Computed values

ScNbGa (space group No. 129) by r²SCAN → mean Bader charge (Sc) 1.53 e, mean Bader charge (Nb) 0.15 e, mean Bader charge (Ga) -1.68 e